Calculated properties

According to r²SCAN, GaPd6Fe2 (C2/m) has a nearest neighbours (Fe–Fe) of 2.48 Å, a nearest neighbours (Fe–Pd) of 2.62 Å and a nearest neighbours (Pd–Ga) of 2.66 Å.
According to r²SCAN, ReSr2O3N (Cmcm) has a nearest neighbours (Re–N) of 1.85 Å, a nearest neighbours (Re–O) of 2.04 Å and a nearest neighbours (Sr–O) of 2.45 Å.
According to r2SCAN+U+rVV10, MnN2F4 (C2/m) has a nearest neighbours (N–N) of 1.09 Å and a nearest neighbours (Mn–F) of 1.74 Å.
According to r²SCAN, Ca2YPtO6 (P21/c) has a nearest neighbours (Pt–O) of 1.98 Å, a nearest neighbours (Y–O) of 2.20 Å and a nearest neighbours (Ca–O) of 2.35 Å.